Simulation summary

Formula, Symmetry, Case, Theory, Remark, Formation energy [eV per atom]
Nb3Ru4Pt intermetallic, No. 139, -, DFT-LDA, doubtful: it includes the strain energy of another functional's geometry, -0.2
Rh3Co, P63/mmc, -, PET-OMat-S (machine-learned potential), -, 0.0
mercury carbide (Hg2C), No. 225, -, DFT (PBEsol), -, 1.5
Cu2SiSe3, Cm, Cm order with 50% unlike pairs, AM05, doubtful: it includes the strain energy of another functional's geometry, -0.1